tetragonal ordered Na2.5Li0.5Sb (P4/mmm, no. 123)
functional: r²SCAN+D4
remark: doubtful: it includes the strain energy of another functional's geometry
ΔE_mix vs. Fm-3m Li3Sb and Fm-3m Na3Sb: 54.20 meV per atom

hexagonal Ti6Si2P (P-62m, no. 189)
functional: PET-OMat-S (machine-learned potential)
remark: without LO-TO splitting
highest-frequency Γ mode without LO–TO splitting: 452 1/cm

cubic GaCoRuZr (F-43m, no. 216)
functional: HSE06
bulk modulus K: 201 GPa

tetragonal PbLiP (P4/nmm, no. 129)
functional: r2SCAN
calculated bandgap: 0.54 eV